DFT results

With PBE, we obtain for GeSnO4 [P21] a ⟨d⟩ from the Sn site to its 4 NNs of 1.964 Å.
With PET-OMat-S (machine-learned potential), we obtain for Na2MnNiO4 [I-4m2] an average volume per atom of 10.6 Å³ per atom.
Experimentally, unstrained In2S3 (β, I41/amd) has a smallest direct gap of 2.03 eV (300 K, optical). With HSE06@PBE, we obtain for In2S3 [P61] (on the lattice of In2Se3) a theoretical direct gap Eg,dir of 2.630 eV.
With PBE, we obtain for TiCoNi2Al2 [Amm2] a density of states within about 0.2 eV of the Fermi energy of 0.726 states/eV per atom.
Calculations on SnHgSe2 [Cm] with PBE+D3(BJ) yield a bulk modulus B of 30 GPa.
Calculations on TlGaSeTe [R3m] (+3.6% shear strain between [1-100] and [0001]) with PET-OMat-S+D3(BJ) (machine-learned potential) yield an E(ε) − E(0) of 1.880 meV/atom and a shear component of the stress tensor of 0.569 GPa.
With PBEsol, we obtain for BaSrTi2O6 [I4mm] (-1.2% biaxial strain in the (001) plane) (remark: doubtful) a harmonic average of the effective mass of holes over crystal directions of 1.176 m_0.
Calculations on Sr3CaV2O9 [P-62c] with r2SCAN yield a largest atomic spin magnetic moment of 0.000 μB.
Calculations on RhCo2Ni [Pmm2] (+1.2% uniaxial deformation along [010]) with PBEsol yield a net spin moment of 1.21 μB/atom.
With PBE, we obtain for Ca4ZnO5 [I4/mmm] an average volume per atom of 13.3 Å³ per atom.
Calculations on TiNiAl4 [Amm2] (under +4.5% shear between [100] and [001]) with PBE yield a density of states within about 0.2 eV of the Fermi energy of 0.532 states/eV per atom, an E(ε) − E(0) of 7.998 meV/atom and a shear component of the stress tensor of 3.866 GPa.
With SCAN, we obtain for GeSn7 [P-43m] an average volume per atom of 33.6 Å³ per atom.